DFT results

1. bixbyite In$_2$O$_3$, oxygen interstitial paired with an oxygen interstitial, spin-1/2 center with charge +1 and roughly C1 symmetry: HSE net spin on all the In atoms 0.00 electrons, net spin on all the O atoms 1.00 electrons